First-principles data

two-step thermal ALD of Rh on Rh(111), with a [RhCl(CO)2]2 dose followed by a HCOOH dose, doses: 10 Pa for 2 s then 100 Pa for 10 s, with 5 s purges by a mean-field microkinetic model on RPBE//rev-vdW-DF2 (worse than guessing on published processes) (remark: this model missed its lab check; the model has no sink for the precursor's carbon, so any that stays limits growth; unlimited, CVD-like growth from an endless supply of gas) => net Rh growth per cycle (200 °C) 10 atoms/nm², net Rh growth per cycle (300 °C) 880 atoms/nm², net Rh growth per cycle (400 °C) 2700 atoms/nm²